* MgMoAu2 (space group P4/mmm): PBEsol avg. Fermi velocity vF 5.585 10⁵ m/s, modulus of rigidity (Hill average) 49.70 GPa, E_Hill 134.5 GPa, c11 204.1 GPa, c12 98.28 GPa, c13 146.3 GPa
* TiMoCN (space group P31m): PBEsol (remark: without LO-TO splitting) highest-frequency Γ mode without LO–TO splitting 782 cm-1
* chalcopyrite AgAlS2, at 1 GPa: r2SCAN+D3(BJ) softest optical mode frequency at q = 0 (negative if unstable) 31.23 cm-1, average high-frequency dielectric constant 5.324, static refractive index n(0) averaged over directions 2.307, signed birefringence (nε − nω) -0.082; vs lab value: AgAlS2 (chalcopyrite, I-42d) at ambient pressure: refractive index 2.3
* Al4NP3 (space group P3m1): r2SCAN softest optical mode frequency at q = 0 (negative if unstable) 86.71 cm-1
* RhPSe (space group P213), at 10 GPa: r2SCAN (remark: without LO-TO splitting) highest-frequency Γ mode without LO–TO splitting 423 cm-1
* CdZnSi2Sb4 (space group I-4): PBEsol formation energy from the elements 0.08 eV per atom
* Zr3SeS (space group Cmcm): HSE06+D3(BJ) energy of mixing ΔE_mix (reference states: Zr3Se2 and Zr3S2, both in space group I4/mmm) 17.70 meV atom⁻¹
* CoNi2Zn3 (space group P4/mmm): PBEsol formation energy from the elements -0.18 eV per atom
* Rb2Ra2O3 (space group C2/m): HSE06 length of lattice vector a 13.63 Å, b 4.044 Å, cell parameter along the c axis 7.100 Å, volumetric mass density 5.831 g/cm^3, ⟨dNN⟩ 2.684 Å, β (conventional cell) 102.5 deg
* Al2CO (space group I-42d): LDA formation energy from the elements -1.38 eV per atom
* MgScCu (space group I4mm): optPBE-vdW mean atomic volume 19.0 Å³/atom
* NbCoCuAl (space group F-43m): LDA bulk modulus B 208 GPa
* Be3Cd3SeTe5 (space group P3m1): PBEsol Debye temperature ΘD from the average sound velocity 206.9 K
* BeZn4SSe4 (space group R3m): r2SCAN static dielectric constant κ 9.0
* NaRhSe2 (space group R-3m): PET-MAD-S 1.6 (machine-learned potential) modulus of rigidity (Hill average) 31.73 GPa, E_Hill 80.38 GPa, c11 129.6 GPa, c12 41.71 GPa, c13 34.15 GPa, c33 66.75 GPa
* CaFeCoP2 (space group I-4m2), at the lattice parameters of BaFeCoP2: PBEsol+DMFT maximum PM-phase persistent d-shell moment 0.186 μB, highest instantaneous on-site magnetic moment of the d electrons 1.737 μB, ratio of the quasiparticle effective mass to the band mass 1.225
* Au2In3Sb (space group R3m): r2SCAN phonon-limited in-plane resistivity ρab at room temperature 19.97 μΩ-cm, c-axis resistivity due to electron-phonon scattering at room temperature 19.25 μΩ-cm, total EPC strength λ 0.586, electron mean free path (EMFP) at room temperature 7.697 nm
* Sn3STe3Se2 (space group P1): LDA (remark: doubtful: it includes the strain energy of another functional's geometry) energy of mixing ΔE_mix (reference states: Sn3SSe5 and Sn3STe5, both in space group R3) 23.14 meV atom⁻¹
* Cu3Ni (space group Pmm2): r2SCAN formation energy from the elements 0.04 eV per atom
* Ca2Ag3Au3Ga4 (space group Imm2): vdW-DF3-opt2 mean atomic volume 19.5 Å³/atom
* Ta3AlC2 (space group P63/mmc), +0.5% uniaxial strain along [0001]: PBEsol (remark: without LO-TO splitting) highest-frequency Γ mode without LO–TO splitting 706 cm-1
* Cs3TeO4H (space group P-43m): HSE06 volumetric mass density 3.952 g/cm^3, ⟨dNN⟩ 2.406 Å, length of lattice vector a 6.286 Å, Te-site bond length averaged over the 4 nearest neighbours 1.816 Å
* Zn6SeSTe4 (space group I222), ε_biax = -0.8% in the (010) plane: Stillinger-Weber (force field) (remark: doubtful: it relaxed to a cell whose proportions differ from the given one's by over 8%) strain energy Es 0.906 meV atom⁻¹, avg. in-plane stress (+ = tension) -0.760 GPa
* Pb3Si2C3 (space group Fmm2): PBEsol formation energy from the elements 0.79 eV per atom
* ScPtPdIn (space group F-43m): MACE-MPA-0 (machine-learned potential) mean atomic volume 17.9 Å³/atom
* Ba2PtGa (space group R3m): SevenNet-l3i5 (machine-learned potential) (remark: without LO-TO splitting) highest-frequency Γ mode without LO–TO splitting 148 cm-1
* Ga2Al2BP5 (space group R3m), +1.5% biaxial strain parallel to (10-10), zero out-of-plane strain: r2SCAN (remark: doubtful) average high-frequency dielectric constant 8.803, static refractive index n(0) averaged over directions 2.967
* GeBi2Te4 (space group R3m): LDA softest optical mode frequency at q = 0 (negative if unstable) 35.46 cm-1
* Hf3Zn2In (space group P4/mmm), +1% axial strain in the [001] direction: PET-OMat-S (machine-learned potential) softest optical mode frequency at q = 0 (negative if unstable) 60.28 cm-1
* MoW2RuCN (space group Imm2): SOGGA density of states within about 0.4 eV of the Fermi energy 0.573 states/eV per atom, energy of mixing ΔE_mix (reference states: Mo3RuCN and W3RuCN, both in space group Imm2) -12.51 meV atom⁻¹
* Mo5Al (space group P2/m): LDA density of states within about 0.4 eV of the Fermi energy 0.865 states/eV per atom
* Sc2Ni8AlIn (space group Immm): HSE06 polycrystalline shear wave velocity 2.963 km/s, Debye temperature ΘD from the average sound velocity 412.2 K